First-principles data

DFT-LDA predicts that CrIr (P4/mmm, tetragonal) has an electronic DOS in a window of about ±0.4 eV centered on the Fermi energy of 1.080 states/eV per atom and a maximum local spin moment of 0.000 μ_B.
DFT-LDA gives RhIn3 (P42/mnm) (at 6 GPa) an electronic DOS in a window of about ±0.4 eV centered on the Fermi energy of 0.290 states/eV per atom.
MVS gives HfVSn₂S₈ (P3m1, trigonal) (+1% biaxial strain in the (0001) plane) an electronic DOS in a window of about ±0.4 eV centered on the Fermi energy of 0.251 states/eV per atom, a spin polarisation in the vicinity of the Fermi level of 86.45 % and a maximum local spin moment of 1.321 μ_B.
optB88-vdW predicts that SnCd₅Se₃TeS₂ (Cm, monoclinic) (on the lattice of SnGe5Se3TeS2) has an electronic DOS in a window of about ±0.4 eV centered on the Fermi energy of 0.107 states/eV per atom.